Computed values

Within hybrid DFT (HSE06), tetragonal MgGa2Te4 in I-4 is found to have a calculated band gap of 2.26 eV.